Calculated properties

Mg4SrBaN4 (space group P-3m1); DFT (r2SCAN); mean atomic volume: 15.0 A^3/atom
Sn4CdTe5 (space group R-3m); r2SCAN+rVV10; mean atomic volume: 30.9 A^3/atom
GaScPt7Sr7F48 (space group P1); DFT (r2SCAN); mean atomic volume: 15.1 A^3/atom
OsSiS (space group Pmn21); r2SCAN+rVV10; mean atomic volume: 15.2 A^3/atom
Sn19In2Sr19O40 (space group C2); HSE06+D3; mean atomic volume: 19.7 A^3/atom
Al2GeTe2 (space group P-3m1); r2SCAN+rVV10; mean atomic volume: 29.4 A^3/atom
IrCu6O8 (space group P-1); DFT (r2SCAN); mean atomic volume: 10.8 A^3/atom
NaLi3Mo6Se8 (space group R-3); DFT (r2SCAN); mean atomic volume: 19.4 A^3/atom
Cs6TlPb5Br18 (space group P-1); r2SCAN+rVV10; mean atomic volume: 39.0 A^3/atom
InMg4SbTe4 (space group Imm2); hybrid DFT (HSE06); mean atomic volume: 34.2 A^3/atom
Ti3Si2 (space group P4/mbm); DFT (r2SCAN); mean atomic volume: 15.1 A^3/atom
Zr5H4S2 (space group I4/mmm); DFT (r2SCAN); mean atomic volume: 13.9 A^3/atom
TcMg16As7N24 (space group P1); r2SCANh; mean atomic volume: 12.0 A^3/atom
ScAgSi (space group F-43m); r2SCAN+rVV10; mean atomic volume: 19.7 A^3/atom
BiBTeO5 (space group P-1); DFT (r2SCAN); mean atomic volume: 14.8 A^3/atom
SnGaCuSeS3 (space group P1); hybrid DFT (HSE06); mean atomic volume: 23.2 A^3/atom